DFT results

HSE06 run on defect complex of an oxygen vacancy and an added hydrogen atom near the a-HfO2/a-SiO2 heterointerface (model 2), z = 0.3 Å into amorphous HfO2, with z = 0 at interface 1 (remark: one site in one model; a lower structure may be missing; not checked against measurements) finished: binding energy versus interstitial H 3.9 Å into amorphous SiO2, positive if bound, EF at the center of the a-HfO2 band gap = -0.05 eV